Calculated properties

According to r2SCAN+rVV10, NaBr(110) deposited on CdSiAs2(101) has an interfacial work of separation of 0.400 J m⁻², a shortest nearest-neighbour distance across the interface of 2.75 Å and a dipole-induced potential shift at the interface of -0.388 eV.